Computed values

According to optB86b-vdW, a 4-layer GaSe with layers AbbA, BccB, CaaC, AbbA from the bottom, anions on the capital-letter sites (sites labeled bottom to top, uppercase for anions and lowercase for cations) (remark: not checked against measurements; sensitive to the choice of valence shells) has an areal binding energy per interlayer interface of 18.73 meV/Å^2.

At the r2SCAN on r2SCAN+rVV10 geometries level, an O atom (in C5H7O2; bonded to C, and to Si of the surface; one of 2 alike) of reacted acetylacetone (enol) (split into C5H7O2 (on Si) and H (on Si)) on clean Si(111)-(2×2) adatom–rest-atom surface (coverage 0.65 × 10¹⁴ cm⁻²) (remark: the real surface's full reconstruction is left out; other products may be lower; less sure, as electrons probably drifted into a level that the hole pulls down) shows a QTAIM charge of O in the presence of the core hole, including the hole's charge of -0.83 e and a ΔN_Bader of the adsorbate (core-hole state minus ground state, overestimates charge transfer) of 0.49.

According to rev-vdW-DF2, H atom transfer from adsorbed CHNH₂ to the Al-terminated Ni₂Al₃(101̄1) surface, leaving CHNH* (remark: this method missed its lab check) has an activation energy from the adsorbed reactant of 1.05 eV.

At the HISS level, Ga vacancy (V_Ga) near the heterojunction of pseudomorphic Al₀.₂₅Ga₀.₇₅N with GaN(0001) (1.0 Å into the Al0.25Ga0.75N from interface 2, the N face, (000-1), of GaN against Al0.25Ga0.75N, at a site bonded to 4 N, Fermi level at the VBM of GaN, against α-Ga) (remark: one site in one model; a broken-symmetry spin state; a hybrid's energy for a metal is a doubtful reference; not checked against measurements) shows a formation energy (q = +1) of 6.75 eV.

According to PBEsol on HSE06 geometries, Al on Mg's site next to Ti on Mg's site in MgO (space group Fm-3m) (charge 0, spin 3/2, about C2v symmetry, nucleus: Al with 6 O at 1.91 to 1.99 Å, part of the defect, 3.0 Å from the atom with the most spin) (remark: not a gapped ground state in this method; the isotropic part lacks core polarization) has an a_iso(²⁷Al) of 31.6 MHz and a ²⁷Al dipolar hyperfine coupling b (A∥ = a_iso + 2b) of 0.50 MHz.

At the RPBE//rev-vdW-DF2 level, the elementary step SiH₃Cl* → SiH₂Cl* + H* on the Si termination of tetragonal MoSi₂(112) at 5.6 nm⁻² I precoverage (in-plane cell area 1.24 nm²) (remark: the surface itself rearranges; the layer rearranges into a higher form than its reference, and a lower one may exist; the search may have missed a lower arrangement of the layer) shows an activation energy from the adsorbed reactant of 2.27 eV and an apparent activation energy relative to the gas-phase reactant of 2.37 eV.

According to HSE06 hybrid DFT, the (Mn_{Ga}–F_{N}) defect complex in wurtzite GaN (charge +2, spin 2, about Cs symmetry, nucleus: Ga with 4 N at 1.94 to 1.98 Å, 3.14 Å from the atom with the most spin, mean of 2 alike) (remark: the isotropic part lacks core polarization) has an isotropic hyperfine parameter a(⁶⁹Ga) of 16.1 MHz and an anisotropic part (A∥ − a_iso)/2 of the ⁶⁹Ga hyperfine interaction of 1.19 MHz.

According to a mean-field microkinetic model on optB88-vdW//rev-vdW-DF2 (worse than guessing on published processes), the thermal ALD cycle Ni(CH₂CHCH₂)₂ / purge / H₂O₂ / purge for Ni on Ni(111) (doses: 10 Pa for 2 s then 100 Pa for 10 s, with 5 s purges) (remark: this model missed its lab check; the model has no sink for the precursor's carbon, so any that stays limits growth) has a T_low of the atomic layer deposition window, scanned from 50 to 400 °C of 200 °C.

At the LAK on r2SCAN geometries level, an O atom (bonded to 4 In; 2.35 Å from the defect) at an O vacancy (charge 0; the missing O was bonded to 4 In; nearest metals In at 2.0 Å, In at 2.0 Å, In at 2.5 Å, In at 2.6 Å and In at 3.3 Å) in amorphous indium zinc oxide with an atomic In:Zn ratio of 2:1 (remark: such values missed their lab check; a learned potential made the glass; it may ionize in a larger cell; includes a lasting rearrangement of the glass) shows a nuclear quadrupole coupling constant C_Q of ¹⁷O of 2.17 MHz.

At the HSE06 hybrid DFT level, a V_O–2H complex near the Al₂O₃/GaN(0001) interface (GaN(0001)/a-Al₂O₃, Ga face, interface 1, distance 4.8 Å into a-Al₂O₃) (remark: one site in one model) shows a total spin magnetic moment (q = 0) of 0.00 μB.

According to r2SCAN+rVV10, an uncharged 180° domain wall in an SnS-type monolayer of Pb2STe (Pb and S above, Pb and Te below) (started between two rows, two walls per 10 cells) (remark: not checked against measurements; the wall may be at a saddle, and functionals differ widely) has a domain-wall energy per unit length (negative when stripes are favoured) of 19.83 meV/Å, a domain wall thickness from the maximum gradient between adjacent rows of 4.6 angstrom and a polar displacement ratio u_max/u0 (peak between walls over uniform layer) of 0.99.

According to collision-limit rate theory on CCSD(T)//ωB97X-D3(BJ), the metathesis reaction TaH₃(CH₃O)₂ + BH₃ → TaH₄(CH₃O) + BH₂OCH₃ in the gas phase (remark: not checked against measurements; no saddle was found, and the real rate may be far lower; the pair may be trapped as a complex) has a log10 of the upper-bound bimolecular rate constant in cm³/(molecule·s) at 100 °C (high-pressure limit) of -17.5, a log10 of the upper-bound bimolecular rate constant in cm³/(molecule·s) at 200 °C (high-pressure limit) of -15.5, a log10 of the upper-bound bimolecular rate constant in cm³/(molecule·s) at 300 °C (high-pressure limit) of -14.1 and a log10 of the upper-bound bimolecular rate constant in cm³/(molecule·s) at 400 °C (high-pressure limit) of -13.2.

According to harmonic transition-state theory on optB88-vdW//rev-vdW-DF2, the reaction AlH3(N(CH3)3)* → AlH2(N(CH3)3)* + H* on Al-terminated Al3Ti(110) precovered with 10.0 Cl per nm² (in-plane cell area 1.4 nm²) (remark: the same calculation in rev-vdW-DF2 missed its lab check on clean surfaces' barriers; the surface itself rearranges; an adsorbed state may be short-lived; it may split as it lands; the layer has a lower arrangement that the search missed; the layer rearranges into a higher form than its reference, and a lower one may exist; may include a further rebuilding of the surface; no saddle, and the path may rise further; may be too fast, as any rise to the separated fragments isn't counted) has a log10 of the rate constant of the forward reaction in s⁻¹ at 200 °C of 5.2, a log10 of the rate constant of the forward reaction in s⁻¹ at 300 °C of 6.6 and a log10 of the rate constant of the forward reaction in s⁻¹ at 400 °C of 7.6.

At the BEEF-vdW on rescaled rev-vdW-DF2 geometries level, outward diffusion of F at the Ru/Si-terminated CsCl-type RuSi(110) surface (the most weakly bound atom of an adsorbed layer of 5.5 F atoms/nm² (4 per cell), with the others left on the surface, from its most stable site 2.15 to 4.3 Å deep to that on the surface) (remark: not checked against measurements; a host atom moved far off its site; metastable, as a structure with a displaced host atom lies lower; a lower route may have been missed; the saddle leads to a state with a displaced host atom; the saddle leads to a state with another adatom moved; not the effective barrier, as the route passes a lower minimum that would trap the atom) shows a transition-state energy relative to the initial state, excluding zero-point energy of 0.27 eV.

According to rev-vdW-DF2, cyclo[CH(SiH₂)CHCHCHCH] in the adsorbed state on the (210) facet of HfSi terminated by silicon (Miller indices for b < c < a) (remark: this method missed its lab check) has a formation energy relative to SiH₄(g), CH₄(g) and H₂(g) of 4.39 eV.

At the r2SCAN meta-GGA level, the (Al_{Zn}–Al_{Zn}) defect complex in zinc-blende TeZn (charge state 0, Cs symmetry) shows an Al–Al bond length at the defect (64-site supercell, single k-point) of 2.552 angstrom and a net integrated spin magnetization of 0 μB.

At the r2SCAN meta-GGA level, rhombohedral GeTe (space group R3m) (polar rhombohedral structure, in biaxial tension in (0001), equal strains in the plane, free along its normal) (remark: on a k-mesh that may miss the band edges; past the first instability in r2SCAN) shows a calculated bandgap under a biaxial strain of 4% of 0.77 eV, a calculated bandgap under a biaxial strain of 6% of 0.62 eV, a calculated bandgap under a biaxial strain of 8% of 0.48 eV, a calculated bandgap under a biaxial strain of 10% of 0.36 eV, a calculated bandgap under a biaxial strain of 12% of 0.23 eV and a calculated bandgap under a biaxial strain of 14% of 0.00 eV.

According to DFT (PBEsol), O diffusion along the coincidence interface of Ru(0001) with N-terminated WC-type TaN(0001) (commensurate 16:13 interface supercell, rotated 13.9°, TaN strained 2.2%/2.2%) (remark: the same calculation in r2SCAN missed its lab check; an idealized interface) has an O interstitial migration barrier along [21̄1̄0] of 1.34 eV and an O interstitial migration barrier along [011̄0] of 1.34 eV.

According to DFT (PBEsol), polar Pca2₁ Hf₀.₅Zr₀.₅O₂ containing Sr on 3.12% of cation sites together with compensating O-site vacancies on 1.56% of O sites ((001) thin film, in-plane biaxial strain 0%, one Zr₁₆Hf₁₅SrO₆₃ quasirandom supercell, homogeneous ferroelectric switching along the Pbcm path in which O²⁻ penetrates the cation planes) (remark: the same calculation in r2SCAN+rVV10 missed its lab check; real films switch at far lower fields) has an intrinsic coercive field from max. dE/dP along the path, forward switching of 17.2 MV/cm and an intrinsic Ec from the steepest slope of the path (backward) of 17.8 MV/cm.

According to RPBE, Hf at the Σ5 (001) twist GB in fcc Rh (0.72 nm² per solute atom) (remark: the same calculation in r2SCAN missed its lab check) has a lowest segregation energy, referenced to a substitutional site in bulk Rh (negative values favour segregation) of -0.44 eV.

At the r2SCAN meta-GGA level, a Mg_{C} center in 3C-CSi (space group F4̄3m) (uncharged defect, magnesium relaxed away from the ideal site, effectively an interstitial with an adjacent vacancy) shows a smallest eigenvalue of the on-site force-constant matrix of Mg of 14.5 eV/Å², a middle eigenvalue of the on-site force-constant matrix of Mg of 21.8 eV/Å² and a largest eigenvalue of the on-site force-constant matrix of Mg of 21.8 eV/Å².

According to PBE0-D3(BJ) on r2SCAN+rVV10 geometries, the reaction As-As + HF → As-F + H-As of one molecule with one As-As bond in glassy As₂Se₃ (one 2.55 Å As–As bond picked for a low transition state, attacked As bonded to 2 Se and 1 As, leaving As bonded to 2 Se and 1 As at 101° and 103° to the bond) (remark: the same calculation in r2SCAN+rVV10 missed its lab check on reaction energies; a learned potential made the glass) has a net reaction energy E_rxn (reference: molecule in vacuum and empty glass matrix, negative values favorable) of 0.12 eV.

According to r2SCAN meta-GGA, a Ga atom (bonded to 5 O; 2.56 Å from the defect) at an O vacancy holding two H (charge +2; as one H on metal and a hydroxyl; the missing O was bonded to 2 In and 1 Ga; nearest metals Ga at 1.9 Å, In at 2.7 Å, Ga at 3.0 Å, Ga at 3.2 Å and In at 3.4 Å) in amorphous indium gallium oxide with an atomic In:Ga ratio of 1:2 (remark: not checked against measurements; a learned potential made the glass; without the cell's charged background, about 0.2 eV higher per unit of positive charge; with the core hole its sign may differ) has an initial-state Ga 1s core-level shift (CLS) from the mean Ga binding energy in the defect-free film of 0.08 eV and a defect-induced initial-state shift in the Ga 1s binding energy of the same atom of 0.40 eV.

At the r2SCAN meta-GGA level, diffusion of the pair of substitutional Cu and a vacancy on Al sites in bulk CsCl-type RhAl (remark: not checked against measurements) shows an activation energy for migration of 2.49 eV.

According to LC-ωPBE-D3(BJ)/SMD//B3LYP-D4, the aqueous cleavage of the Si-O bond of Si-OH at a corner of the cube Si8O12, whose other corners bear H (a cluster model of SiO2) by OH⁻ (plus 3 explicit H2O, etchant conc. 1 M, proceeding associatively) (remark: this method missed its lab check) has a Gibbs free energy of association of the separated reactants into the reactant complex at 25 °C of -14.0 kJ mol⁻¹, a ΔG_TS1 referenced to the separate reactants (Si–O bond making and H transfer, T = 25 °C) of 53.7 kJ mol⁻¹, a ΔGIM relative to the sum of the isolated reactants (adduct intermediate, T = 25 °C) of 10.6 kJ mol⁻¹, a G_rel of transition state 2 (H transfer and Si–O bond rupture, 25 °C, zero at the isolated reactants) of 53.8 kJ mol⁻¹ and a free energy of the product complex with respect to the isolated reactants at 25 °C of -13.4 kJ mol⁻¹.

At the rev-vdW-DF2 level, SiCl₂SiCl₃(ads) → SiCl₃(ads) + SiCl₂(ads) on NiSi(010) (Ni–Si termination, axis order b < a < c) (remark: not checked against measurements) shows a reaction energy relative to isolated adsorbed species, without coadsorbate interactions of -0.89 eV.

According to DFT-LDA, tetragonal (P42/nmc) ZrO2 with La on 6.25% of the cation sites and Cl on 3.12% of the anion sites (stress-free, one quasi-random Zr30La2O62Cl2 cell) (remark: the same calculation in r2SCAN+rVV10 missed its lab check; the tetragonal cell is distorted, and is tetragonal only on average) has a tr(ε^S)/3 (static, relative) of 31.7, a minimum principal static dielectric constant (clamped, constant strain) of 24.6, a middle principal static relative permittivity at fixed strain of 30.4 and a highest principal component of the static clamped-strain permittivity of 40.1.

According to LAK on r2SCAN geometries, a Ga atom (bonded to 4 O; 3.15 Å from the defect) at an O vacancy (charge +2; the missing O was bonded to 1 In and 2 Ga; nearest metals Ga at 2.1 Å, Ga at 2.3 Å, In at 2.4 Å, Ga at 3.1 Å and Ga at 3.2 Å) in amorphous indium gallium oxide with an atomic In:Ga ratio of 1:5 (remark: such values missed their lab check; a learned potential made the glass; includes a lasting rearrangement of the glass) has a ⁷¹Ga NMR quadrupolar coupling parameter C_Q of 14.0 MHz.

According to r2SCAN meta-GGA, Al on Zn's site next to a vacancy of Ga in InGaZnO4 (space group P2/m) (with its cations ordered, net spin 1 μB at charge +1 and 0 μB at charge 0) (remark: one charge is never the lowest (negative U); the spin is unsure; from an extrapolated curve; such values missed their lab check) has a reorganization energy in charge state +1, from the optimized geometry of charge state 0 of 0.89 eV and a dimensionless Huang–Rhys coupling constant S for the defect relaxing in charge state +1 from its charge 0 geometry of 38.

At the PBEsol on r2SCAN+rVV10 geometries level, a ferroelectric Pca2_1 HfO₂(111) film sandwiched between Ru(0001) electrodes under short-circuit conditions (6 cation planes thick, hcp Ru strained to fit the film, abrupt single-domain model, polarization counted from cubic fluorite, with 1/2 O removed and 1/2 F added for each outermost cation at its top interface, polarized toward the top interface) (remark: not checked against measurements) shows an out-of-plane electric field E_film (negative if opposed to the polarization P) of 0.7 MV/cm.

According to r2SCAN+rVV10, one Hf atom on free-standing monolayer 1H-WSe2 with two neighbouring Se vacancies in the upper face (remark: this method missed its lab check) has a binding energy at the most stable site, relative to the free atom (positive = bound) of 6.73 eV, a ΔETS for atom permeation, referenced to the gas-phase atom of -2.27 eV, a formation energy at the most stable site, referenced to bulk Hf of -0.04 eV, an energy change on moving one Hf atom from the bulk to the transition state for crossing the sheet of 4.41 eV, an energy relative to an adatom on the pristine sheet at its deepest site of -4.95 eV and an energy at the top of the pass-through path measured from the adatom state on the pristine monolayer of -0.50 eV.

At the RPBE at r2SCAN's lattice level, a Liᵢ center in alpha-quartz O₂Si (C2-symmetric defect with net charge +1) shows an average Li–O bond length over 4 bonds to the defect Li of 1.966 angstrom.